Relaxed structures from a DFT study of a regular Ge-Si bond near the interface of SiO2 on Ge(001)

They can include metastable forms and reference structures, such as a clean host or a free molecule. Learned potentials proposed many of the starting structures, and made any amorphous part.

A periodic cell (Ge96H4O71Si30, charge +1, net moment 1 μB), relaxed in r2SCAN:
201
Lattice="11.3532 0 0 0 11.3532 0 -0.0758 -0.4005 28.642" pbc="T T T"
O 0.022 11.007 0.085
O 0.212 5.75 0.352
Ge 6.813 7.111 0.798
Ge 10.177 9.91 0.815
Ge 10.41 4.508 0.88
Ge 2.123 1.897 1.098
Ge 3.824 3.708 1.096
Ge 1.415 6.763 1.178
Ge 6.774 1.048 1.297
Ge 5.003 10.639 1.419
Ge 8.586 5.763 2.067
Ge 0.161 2.814 2.298
Ge 0.129 8.503 2.321
Ge 8.677 11.23 2.282
Ge 2.996 0.116 2.5
Ge 5.659 2.843 2.46
Ge 2.892 5.443 2.532
Ge 5.616 8.465 2.464
Ge 7.197 4.332 3.628
Ge 10.039 1.371 3.671
Ge 9.997 7.067 3.676
Ge 1.534 9.924 3.739
Ge 4.247 7.009 3.846
Ge 7.262 9.791 3.77
Ge 1.44 4.13 3.934
Ge 4.366 1.436 4
Ge 8.578 2.819 5.066
Ge 0.083 -0.03 5.157
Ge -0.002 5.633 5.187
Ge 5.776 5.64 5.182
Ge 8.639 8.416 5.221
Ge 2.849 8.464 5.22
Ge 5.816 11.249 5.21
Ge 2.891 2.783 5.366
Ge 7.195 1.383 6.564
Ge 4.351 4.239 6.643
Ge 9.95 4.199 6.576
Ge 1.423 7.045 6.619
Ge 7.173 7.03 6.615
Ge 4.327 9.855 6.594
Ge 10.031 9.883 6.592
Ge 1.457 1.329 6.664
Ge 2.892 -0.101 8.037
Ge 8.582 -0.057 7.995
Ge 0.023 2.788 8.008
Ge 5.745 2.76 8.026
Ge 2.88 5.633 8.028
Ge 8.551 5.589 8.04
Ge 5.728 8.435 8.013
Ge 0.034 8.456 8.065
Ge 4.301 1.332 9.431
Ge 9.976 1.363 9.404
Ge 1.461 4.184 9.429
Ge 4.302 7.036 9.429
Ge 7.13 9.869 9.403
Ge 7.142 4.176 9.454
Ge 9.954 7.017 9.461
Ge 1.464 9.864 9.463
Ge 0.015 -0.039 10.836
Ge 8.554 2.727 10.846
Ge 5.694 5.591 10.845
Ge 5.702 -0.104 10.855
Ge 2.86 2.731 10.858
Ge 0.039 5.587 10.866
Ge 2.891 8.44 10.852
Ge 8.504 8.446 10.861
Ge 7.136 1.299 12.244
Ge 4.297 4.147 12.242
Ge 1.468 7.036 12.238
Ge 9.905 9.928 12.219
Ge 1.42 1.328 12.299
Ge 9.979 4.115 12.253
Ge 7.068 7.023 12.281
Ge 4.277 9.841 12.294
Ge 5.726 2.699 13.647
Ge 8.509 5.53 13.593
Ge 2.88 5.57 13.634
Ge 0.013 8.538 13.551
Ge 2.804 -0.136 13.712
Ge 8.483 -0.096 13.756
Ge -0.006 2.706 13.768
Ge 5.64 8.415 13.768
Ge 9.972 7.016 14.81
Ge 4.239 1.314 15.028
Ge 7.155 4.098 15.053
Ge 1.403 4.24 15.075
Ge 9.895 1.29 15.224
Ge 4.19 6.986 15.165
Ge 1.409 9.786 15.166
Ge 7.056 9.817 15.199
Ge 0.403 6.18 16.207
Ge 3.101 3.029 16.319
Ge 8.748 8.436 16.333
Ge 5.552 5.338 16.387
Ge 2.258 7.857 16.405
Ge 5.564 -0.07 16.515
Ge 8.829 3.067 16.518
Ge 11.057 10.914 16.565
H 9.924 4.109 16.699
O 10.05 9.493 16.836
O 4.278 4.221 16.893
O 6.555 1.088 17.398
O 10.79 5.971 17.691
O 4.569 10.415 17.715
O 2.47 2.336 17.828
O 8.36 7.628 17.846
O 6.5 5.704 17.851
H 2.521 8.177 17.869
O 5.822 8.152 18.074
O 8.351 2.72 18.194
O 11.241 -0.053 18.286
Si 6.989 7.105 18.514
Si 6.972 2.01 18.665
O 1.132 4.414 18.734
Si 5.105 9.375 18.846
O 5.856 3.109 19.008
Si 2.19 3.265 19.124
Si 0.009 5.5 19.129
O 8.762 10.681 19.221
Si 10.366 10.69 19.521
O 3.504 4.046 19.612
O 3.886 8.745 19.679
O 0.625 6.808 19.844
O 6.208 10.053 19.795
O 10.692 9.145 19.875
O 7.115 1.145 20.013
O 10.229 4.84 20.05
Si 4.995 3.831 20.147
O 7.242 7.04 20.132
Si 7.487 10.941 20.189
O 1.663 2.357 20.349
O 5.501 5.3 20.527
Si 0.256 8.13 20.7
O 10.7 0.283 20.789
O 1.631 8.906 21.017
Si 3.171 8.454 21.097
O 9.443 2.573 21.174
Si 6.816 5.894 21.221
Si 9.456 4.184 21.302
O 7.953 4.751 21.292
O 4.99 3.003 21.539
O 3.214 6.861 21.451
O 7.851 10.631 21.721
O 1.611 4.542 21.776
Si 10.349 1.418 21.877
Si 1.568 2.892 21.881
O 10.94 7.636 22.096
O 3.868 9.458 22.134
Si 2.574 5.715 22.422
O 0.291 2.148 22.502
O 10.22 4.542 22.693
O 6.454 6.355 22.743
O 2.799 2.472 22.827
Si 4.18 3.31 22.911
Si 8.126 0.015 23.136
O 9.576 0.711 23.109
O 3.802 4.886 23.101
O 7.03 1.173 23.384
O 1.647 6.535 23.46
Si 0.235 7.337 23.557
Si 4.249 9.969 23.602
O 4.621 0.183 23.681
O 5.569 9.114 23.959
O 5.065 2.759 24.128
Si 9.838 5.029 24.185
O 8.241 5.168 24.18
Si 5.675 1.265 24.252
Si 7.038 6.216 24.267
O 0.516 8.766 24.258
O 8.015 10.237 24.281
O 10.571 6.447 24.439
O 3.002 9.734 24.587
O 7.607 7.669 24.68
Si 6.955 9.135 24.783
Si 1.649 9.237 25.296
O 10.169 3.997 25.395
O 6.118 5.659 25.512
O 6.018 1.009 25.81
O 2.036 7.954 26.215
O 8.305 2.299 26.291
O 6.548 9.478 26.291
O 1.066 10.409 26.26
Si 9.212 3.6 26.649
Si 6.821 1.931 26.864
Si 6.558 4.897 26.901
O 6.031 3.361 26.973
O 8.193 4.843 26.997
O 4.448 7.983 27.292
Si 2.851 8.049 27.605
Si 5.759 8.916 27.556
Si 1.306 10.642 27.846
O 10.054 3.276 27.99
O 1.934 0.762 28.111
O 6.967 1.162 28.264
H 4.039 3.746 28.318
O 6 5.603 28.259
H 9.392 8.778 28.322
O 2.329 9.437 28.33
O 5.109 10.198 28.291
O 6.939 8.146 28.392
O 2.493 6.809 28.557

A periodic cell (Ge96H4O71Si30, charge +2), relaxed in HSE06:
201
Lattice="11.3532 0 0 0 11.3532 0 -0.0758 -0.4005 28.642" pbc="T T T"
O 7.298 8.565 0.025
O 0.244 5.718 0.242
O 5.673 10.742 0.272
O 0.277 10.869 0.34
Ge 10.405 4.51 0.786
Ge 6.847 7.008 0.84
Ge 10.229 9.809 0.764
Ge 6.804 0.925 0.973
Ge 3.802 3.653 1.079
Ge 1.445 6.715 1.084
Ge 2.045 1.96 1.168
Ge 4.197 10.112 1.343
Ge 8.561 5.636 2.059
Ge 8.6 11.078 2.156
Ge 5.579 2.597 2.35
Ge 0.032 2.803 2.263
Ge 0.077 8.358 2.289
Ge 5.433 8.222 2.433
Ge 2.836 5.365 2.493
Ge 2.796 0.191 2.674
Ge 7.146 4.136 3.539
Ge 9.92 1.288 3.592
Ge 7.071 9.734 3.646
Ge 9.925 6.966 3.669
Ge 1.405 9.806 3.763
Ge 1.348 4.076 3.897
Ge 4.126 6.849 3.908
Ge 4.365 1.356 4.057
Ge 8.51 2.712 5.042
Ge 5.721 5.47 5.127
Ge 8.496 8.35 5.109
Ge 11.303 11.242 5.116
Ge 11.282 5.563 5.184
Ge 2.766 8.378 5.23
Ge 5.764 11.146 5.231
Ge 2.812 2.733 5.324
Ge 7.097 6.926 6.549
Ge 9.888 9.806 6.543
Ge 1.371 1.252 6.608
Ge 7.136 1.308 6.57
Ge 9.882 4.111 6.555
Ge 4.272 4.154 6.642
Ge 1.336 6.971 6.631
Ge 4.25 9.766 6.598
Ge 5.67 2.686 8.01
Ge 11.316 2.712 7.975
Ge 8.484 5.52 7.995
Ge 2.815 5.57 8.014
Ge 5.665 8.335 7.973
Ge 11.28 8.399 8.021
Ge 2.806 11.19 7.997
Ge 8.512 11.226 7.99
Ge 4.223 1.261 9.41
Ge 9.917 1.3 9.391
Ge 1.395 4.114 9.409
Ge 7.072 4.12 9.43
Ge 4.239 6.971 9.421
Ge 9.877 6.95 9.436
Ge 1.374 9.807 9.43
Ge 7.056 9.791 9.38
Ge 11.312 -0.088 10.818
Ge 2.804 2.676 10.83
Ge 8.491 2.679 10.813
Ge -0.024 5.532 10.829
Ge 5.638 5.538 10.83
Ge 2.819 8.392 10.811
Ge 8.444 8.389 10.83
Ge 5.632 11.186 10.819
Ge 7.065 1.253 12.216
Ge 4.238 4.094 12.226
Ge 9.917 4.07 12.23
Ge 1.408 6.982 12.208
Ge 9.847 9.874 12.197
Ge 1.37 1.283 12.283
Ge 7.017 6.98 12.267
Ge 4.207 9.795 12.27
Ge -0.033 8.49 13.512
Ge 5.673 2.661 13.626
Ge 2.821 5.527 13.599
Ge 8.466 5.498 13.569
Ge 2.756 -0.174 13.691
Ge 8.426 -0.131 13.711
Ge 11.303 2.677 13.732
Ge 5.587 8.386 13.732
Ge 9.933 6.984 14.799
Ge 4.182 1.285 15.023
Ge 7.107 4.076 15.032
Ge 1.349 4.212 15.065
Ge 4.146 6.947 15.117
Ge 1.352 9.75 15.133
Ge 9.855 1.255 15.176
Ge 6.997 9.802 15.175
Ge 0.375 6.166 16.199
Ge 3.043 3.004 16.307
Ge 8.702 8.429 16.28
Ge 5.497 5.316 16.357
Ge 2.231 7.832 16.36
Ge 5.545 -0.054 16.513
Ge 8.811 3.048 16.457
Ge 11.005 10.885 16.521
H 9.913 4.1 16.595
O 4.248 4.176 16.841
O 9.967 9.503 16.829
O 6.536 1.111 17.387
O 10.833 6.02 17.729
O 2.432 2.379 17.849
O 6.377 5.723 17.846
O 8.293 7.572 17.757
H 2.52 8.153 17.822
O 4.576 10.47 17.753
O 8.377 2.706 18.142
O 5.788 8.194 18.067
O 11.238 -0.046 18.227
Si 6.931 7.112 18.469
Si 7.004 2.015 18.645
O 1.193 4.504 18.797
Si 5.123 9.425 18.863
O 5.928 3.135 19.039
Si 2.23 3.327 19.14
Si 0.053 5.574 19.167
O 8.817 10.656 19.277
Si 10.423 10.753 19.517
O 3.571 4.087 19.582
O 3.927 8.834 19.753
O 6.257 10.067 19.798
O 0.639 6.881 19.92
O 10.829 9.252 19.95
O 7.178 1.149 19.99
O 10.276 4.883 20.072
O 7.218 7.074 20.082
Si 5.04 3.849 20.155
Si 7.529 10.949 20.202
O 1.732 2.427 20.387
O 5.547 5.292 20.618
O 10.74 0.424 20.726
Si 0.349 8.215 20.778
Si 6.853 5.976 21.227
Si 3.27 8.46 21.167
O 1.739 8.945 21.156
O 9.442 2.659 21.258
Si 9.498 4.271 21.331
O 8.014 4.871 21.35
O 3.275 6.855 21.425
O 4.959 2.994 21.529
O 1.652 4.595 21.824
O 7.839 10.658 21.757
Si 10.381 1.487 21.872
Si 1.602 2.948 21.913
O 11.025 7.766 22.191
O 4.055 9.294 22.299
Si 2.635 5.755 22.432
O 0.313 2.214 22.516
O 10.274 4.658 22.706
O 6.532 6.541 22.734
O 2.806 2.534 22.896
Si 4.194 3.358 22.906
Si 8.167 0.08 23.132
O 9.648 0.693 23.082
O 3.859 4.934 23.116
O 7.144 1.31 23.349
O 4.752 0.27 23.478
O 1.756 6.618 23.482
Si 0.347 7.408 23.615
Si 4.28 10.097 23.66
Si 5.748 1.351 24.138
O 5.121 2.83 24.102
Si 9.905 5.155 24.184
O 8.327 5.402 24.202
Si 7.074 6.384 24.262
O 7.963 10.382 24.349
O 0.634 8.777 24.426
O 10.696 6.521 24.501
O 5.449 9.336 24.471
O 2.917 10.141 24.52
O 7.53 7.836 24.811
Si 6.962 9.321 25.011
Si 1.803 9.349 25.336
O 10.214 4.089 25.368
O 6.141 5.727 25.45
O 6.028 1.055 25.715
O 8.313 2.403 26.111
O 2.541 8.146 26.164
O 1.15 10.304 26.475
Si 9.229 3.664 26.57
O 6.844 9.672 26.606
Si 6.852 2.028 26.7
Si 6.585 4.964 26.822
O 6.048 3.43 26.899
O 8.212 4.892 26.962
Si 3.141 8.098 27.633
O 4.758 8.251 27.641
O 10.019 3.26 27.92
Si 6.142 9.072 27.891
Si 1.448 10.651 28.002
O 7.098 1.261 28.096
H 9.644 8.866 28.076
O 2.035 0.771 28.193
O 6.022 5.712 28.153
H 4.006 3.635 28.278
O 2.563 6.897 28.499
O 2.718 9.534 28.451

A periodic cell (Ge96H4O71Si30, charge +1, net moment 1 μB), relaxed in HSE06:
201
Lattice="11.3532 0 0 0 11.3532 0 -0.0758 -0.4005 28.642" pbc="T T T"
O 11.292 11.046 0.119
O 0.251 5.724 0.273
O 5.779 10.818 0.265
Ge 10.436 4.501 0.823
Ge 6.863 6.993 0.816
Ge 10.158 9.832 0.768
Ge 6.845 0.947 1.003
Ge 2.035 1.928 1.092
Ge 3.792 3.641 1.06
Ge 1.442 6.763 1.087
Ge 4.791 10.311 1.856
Ge 8.581 5.634 2.054
Ge 8.6 11.082 2.216
Ge 5.572 2.599 2.348
Ge 0.079 2.785 2.288
Ge 0.089 8.412 2.277
Ge 2.795 0.106 2.533
Ge 2.844 5.382 2.47
Ge 5.591 8.15 2.538
Ge 7.141 4.14 3.541
Ge 9.949 1.283 3.615
Ge 9.95 6.993 3.657
Ge 7.155 9.71 3.74
Ge 1.43 9.816 3.757
Ge 1.378 4.094 3.905
Ge 4.155 6.825 3.925
Ge 4.287 1.334 4.003
Ge 8.521 2.715 5.039
Ge -0.012 11.243 5.133
Ge 5.739 5.459 5.157
Ge 11.298 5.578 5.17
Ge 8.587 8.346 5.179
Ge 2.792 8.379 5.221
Ge 5.746 11.162 5.202
Ge 2.83 2.747 5.329
Ge 9.898 4.12 6.545
Ge 1.396 1.265 6.616
Ge 7.136 1.3 6.556
Ge 7.128 6.926 6.562
Ge 1.361 6.973 6.626
Ge 4.27 9.77 6.596
Ge 9.956 9.807 6.59
Ge 4.298 4.141 6.662
Ge 5.694 2.673 8.023
Ge 11.329 2.717 7.973
Ge 8.505 5.514 8.004
Ge 2.835 5.567 8.014
Ge 5.687 8.336 7.973
Ge 2.826 11.19 8
Ge 8.524 11.224 7.983
Ge 11.33 8.394 8.052
Ge 4.244 1.252 9.418
Ge 9.927 1.301 9.386
Ge 1.411 4.114 9.409
Ge 7.095 4.112 9.437
Ge 9.9 6.944 9.442
Ge 4.258 6.971 9.42
Ge 1.411 9.807 9.449
Ge 7.075 9.789 9.383
Ge -0.027 -0.09 10.814
Ge 2.819 2.671 10.829
Ge 8.51 2.672 10.821
Ge -0.006 5.526 10.836
Ge 5.655 5.534 10.827
Ge 2.85 8.388 10.824
Ge 8.463 8.384 10.831
Ge 5.651 11.177 10.826
Ge 7.083 1.246 12.219
Ge 4.254 4.09 12.223
Ge 9.935 4.063 12.236
Ge 1.427 6.979 12.211
Ge 9.864 9.87 12.196
Ge 1.383 1.278 12.283
Ge 7.033 6.974 12.266
Ge 4.231 9.788 12.283
Ge -0.016 8.486 13.513
Ge 5.687 2.656 13.624
Ge 2.837 5.519 13.601
Ge 8.48 5.491 13.569
Ge 2.768 -0.181 13.693
Ge 8.441 -0.141 13.713
Ge -0.035 2.668 13.736
Ge 5.606 8.375 13.741
Ge 9.947 6.979 14.796
Ge 4.196 1.279 15.021
Ge 7.119 4.07 15.031
Ge 1.365 4.202 15.066
Ge 4.156 6.939 15.122
Ge 1.365 9.743 15.138
Ge 9.867 1.245 15.177
Ge 7.015 9.792 15.18
Ge 0.382 6.151 16.195
Ge 3.061 2.996 16.308
Ge 8.72 8.419 16.284
Ge 5.509 5.309 16.358
Ge 2.237 7.821 16.364
Ge 5.554 -0.066 16.51
Ge 8.818 3.035 16.457
Ge 11.016 10.879 16.525
H 9.921 4.082 16.602
O 9.983 9.493 16.839
O 4.261 4.169 16.85
O 6.539 1.099 17.391
O 10.826 5.977 17.717
O 4.581 10.455 17.748
O 2.455 2.359 17.849
O 6.391 5.716 17.848
O 8.313 7.558 17.762
H 2.524 8.143 17.826
O 8.379 2.697 18.143
O 5.814 8.191 18.061
O 11.233 -0.044 18.232
Si 6.948 7.103 18.47
Si 7.007 2.006 18.645
O 1.196 4.473 18.786
Si 5.13 9.411 18.859
O 5.927 3.124 19.038
Si 2.239 3.304 19.139
Si 0.057 5.545 19.155
O 8.81 10.645 19.278
Si 10.416 10.739 19.514
O 3.573 4.073 19.59
O 3.935 8.799 19.736
O 6.25 10.064 19.803
O 0.654 6.866 19.873
O 10.82 9.232 19.925
O 7.179 1.144 19.992
O 10.294 4.866 20.085
O 7.227 7.065 20.084
Si 5.044 3.837 20.158
Si 7.524 10.943 20.207
O 1.739 2.404 20.384
O 5.556 5.282 20.609
O 10.733 0.4 20.733
Si 0.348 8.19 20.742
O 1.733 8.93 21.115
Si 6.86 5.963 21.227
Si 3.265 8.453 21.154
O 9.447 2.644 21.265
Si 9.507 4.256 21.343
O 8.025 4.861 21.344
O 3.273 6.851 21.435
O 4.971 2.986 21.533
O 1.657 4.576 21.813
O 7.836 10.653 21.76
Si 10.38 1.465 21.881
Si 1.607 2.929 21.91
O 11.025 7.714 22.141
O 4.034 9.329 22.262
Si 2.632 5.741 22.433
O 0.319 2.191 22.511
O 10.276 4.638 22.722
O 6.528 6.521 22.73
O 2.813 2.516 22.89
Si 4.2 3.343 22.911
Si 8.158 0.068 23.142
O 9.646 0.671 23.09
O 3.857 4.918 23.112
O 7.151 1.312 23.354
O 4.774 0.262 23.496
O 1.739 6.591 23.476
Si 0.34 7.405 23.584
Si 4.258 10.097 23.648
O 5.123 2.821 24.11
Si 5.763 1.346 24.161
Si 9.902 5.161 24.194
O 8.322 5.39 24.197
Si 7.066 6.37 24.264
O 0.621 8.804 24.325
O 7.924 10.367 24.348
O 5.418 9.29 24.42
O 10.676 6.542 24.481
O 2.886 10.17 24.478
O 7.517 7.824 24.801
Si 6.917 9.298 25.002
Si 1.728 9.424 25.295
O 10.223 4.122 25.395
O 6.132 5.71 25.445
O 6.059 1.056 25.733
O 8.332 2.426 26.11
O 2.432 8.248 26.175
O 0.985 10.456 26.297
Si 9.234 3.687 26.595
O 6.754 9.652 26.579
Si 6.884 2.029 26.722
Si 6.571 4.959 26.828
O 6.054 3.42 26.901
O 8.2 4.907 26.971
Si 2.95 8.286 27.697
O 4.577 8.44 27.723
O 10.018 3.282 27.942
Si 6.038 9.107 27.89
Si 1.203 10.735 27.868
O 1.8 0.866 28.088
O 7.163 1.291 28.121
O 5.988 5.701 28.151
H 9.482 8.721 28.202
H 4.009 3.644 28.267
O 2.284 9.607 28.395
O 2.495 6.97 28.49
O 7.116 8.145 28.612

A periodic cell (Ge96H4O71Si30), relaxed in r2SCAN:
201
Lattice="11.3532 0 0 0 11.3532 0 -0.0758 -0.4005 28.642" pbc="T T T"
O 0.008 10.997 0.078
O 0.207 5.757 0.355
Ge 6.814 7.113 0.812
Ge 10.172 9.905 0.836
Ge 10.407 4.514 0.892
Ge 2.115 1.898 1.112
Ge 3.821 3.701 1.112
Ge 1.413 6.762 1.189
Ge 6.771 1.043 1.308
Ge 4.999 10.637 1.425
Ge 8.586 5.766 2.071
Ge 0.156 2.821 2.304
Ge 0.135 8.503 2.333
Ge 8.674 11.23 2.294
Ge 2.998 0.119 2.504
Ge 5.66 2.839 2.471
Ge 2.889 5.444 2.539
Ge 5.615 8.468 2.47
Ge 7.196 4.334 3.639
Ge 10.037 1.374 3.682
Ge 10 7.066 3.689
Ge 7.263 9.79 3.786
Ge 1.536 9.929 3.752
Ge 1.441 4.129 3.947
Ge 4.244 7.011 3.856
Ge 4.368 1.433 4.014
Ge 8.577 2.822 5.07
Ge 0.082 -0.028 5.16
Ge 0.001 5.631 5.191
Ge 5.777 5.646 5.183
Ge 8.642 8.416 5.224
Ge 2.847 8.464 5.224
Ge 5.816 11.248 5.215
Ge 2.892 2.781 5.369
Ge 7.194 1.385 6.573
Ge 4.351 4.242 6.649
Ge 9.949 4.2 6.586
Ge 1.421 7.045 6.629
Ge 7.174 7.031 6.625
Ge 4.326 9.855 6.603
Ge 10.031 9.886 6.602
Ge 1.456 1.33 6.673
Ge 2.889 -0.1 8.035
Ge 8.583 -0.055 7.993
Ge 0.024 2.79 8.007
Ge 5.742 2.764 8.023
Ge 2.881 5.635 8.025
Ge 8.549 5.59 8.038
Ge 5.728 8.436 8.011
Ge 0.034 8.457 8.064
Ge 4.3 1.333 9.434
Ge 9.977 1.365 9.407
Ge 1.46 4.187 9.434
Ge 4.302 7.038 9.434
Ge 7.129 9.87 9.407
Ge 7.142 4.176 9.458
Ge 9.953 7.016 9.466
Ge 1.465 9.863 9.469
Ge 5.701 -0.103 10.845
Ge 0.017 -0.037 10.828
Ge 8.553 2.726 10.839
Ge 5.694 5.592 10.838
Ge 2.891 8.441 10.848
Ge 2.86 2.732 10.85
Ge 0.037 5.588 10.863
Ge 8.505 8.447 10.853
Ge 7.133 1.299 12.243
Ge 4.296 4.148 12.241
Ge 1.468 7.036 12.239
Ge 9.908 9.928 12.216
Ge 1.42 1.328 12.298
Ge 9.975 4.113 12.254
Ge 7.07 7.023 12.278
Ge 4.279 9.844 12.294
Ge 0.014 8.54 13.537
Ge 5.726 2.701 13.633
Ge 8.509 5.532 13.583
Ge 2.879 5.569 13.624
Ge 2.804 -0.136 13.702
Ge 8.481 -0.098 13.74
Ge -0.006 2.706 13.757
Ge 5.64 8.415 13.757
Ge 9.972 7.019 14.805
Ge 4.239 1.317 15.022
Ge 7.15 4.102 15.047
Ge 1.404 4.236 15.072
Ge 9.896 1.283 15.216
Ge 4.192 6.984 15.158
Ge 1.407 9.786 15.16
Ge 7.058 9.814 15.195
Ge 0.404 6.178 16.191
Ge 3.102 3.029 16.306
Ge 8.75 8.437 16.321
Ge 5.546 5.337 16.377
Ge 2.254 7.852 16.389
Ge 5.565 -0.072 16.497
Ge 8.826 3.061 16.496
Ge 11.054 10.909 16.551
H 9.924 4.102 16.682
O 4.272 4.224 16.9
O 10.051 9.488 16.851
O 6.554 1.076 17.402
O 10.798 5.974 17.688
O 4.566 10.42 17.709
O 2.477 2.335 17.825
O 8.356 7.622 17.836
O 6.486 5.706 17.852
H 2.512 8.165 17.855
O 5.822 8.158 18.075
O 8.354 2.719 18.181
O 11.238 -0.054 18.279
Si 6.987 7.105 18.504
Si 6.98 2.008 18.655
O 1.143 4.419 18.736
Si 5.102 9.382 18.838
O 5.862 3.105 19.008
Si 2.195 3.263 19.115
Si 0.016 5.503 19.121
O 8.759 10.669 19.223
Si 10.365 10.688 19.51
O 3.507 4.036 19.625
O 3.885 8.751 19.678
O 0.63 6.808 19.848
O 6.199 10.063 19.797
O 10.695 9.146 19.879
O 7.129 1.15 20.011
O 10.239 4.842 20.049
Si 5.002 3.825 20.146
O 7.24 7.042 20.126
Si 7.485 10.943 20.185
O 1.658 2.357 20.34
O 5.505 5.293 20.533
Si 0.259 8.13 20.701
O 10.694 0.283 20.781
O 1.633 8.905 21.025
Si 3.175 8.454 21.094
O 9.446 2.577 21.173
Si 6.82 5.897 21.216
Si 9.463 4.189 21.299
O 7.962 4.758 21.292
O 3.217 6.859 21.446
O 5.002 2.996 21.54
O 7.841 10.632 21.721
O 1.609 4.54 21.776
Si 10.348 1.417 21.869
Si 1.568 2.89 21.872
O 10.942 7.635 22.098
O 3.872 9.453 22.136
Si 2.576 5.713 22.415
O 0.293 2.143 22.496
O 10.224 4.54 22.694
O 6.459 6.359 22.74
O 2.8 2.469 22.814
Si 4.182 3.306 22.905
Si 8.122 0.018 23.134
O 9.574 0.71 23.102
O 3.803 4.882 23.094
O 7.031 1.18 23.385
O 1.652 6.535 23.456
Si 0.239 7.336 23.557
Si 4.25 9.966 23.605
O 4.629 0.179 23.683
O 5.566 9.108 23.968
O 5.058 2.756 24.129
Si 9.841 5.027 24.186
O 8.246 5.174 24.175
Si 5.677 1.266 24.256
Si 7.042 6.22 24.265
O 0.519 8.764 24.26
O 8.007 10.243 24.282
O 10.579 6.443 24.44
O 2.998 9.74 24.584
O 7.612 7.674 24.677
Si 6.953 9.136 24.79
Si 1.65 9.238 25.301
O 10.167 3.993 25.395
O 6.122 5.663 25.509
O 6.021 1.012 25.812
O 2.04 7.954 26.214
O 8.306 2.3 26.298
O 6.548 9.477 26.297
O 1.066 10.409 26.262
Si 9.214 3.602 26.656
Si 6.821 1.934 26.873
Si 6.56 4.903 26.903
O 6.033 3.366 26.967
O 8.195 4.847 26.989
O 4.445 7.984 27.291
Si 2.849 8.045 27.61
Si 5.755 8.917 27.566
Si 1.3 10.64 27.854
O 10.056 3.283 27.994
O 1.925 0.759 28.119
O 6.959 1.166 28.27
H 4.038 3.738 28.332
O 6.004 5.609 28.257
H 9.383 8.765 28.349
O 2.322 9.433 28.33
O 5.099 10.2 28.291
O 6.935 8.147 28.397
O 2.488 6.805 28.556
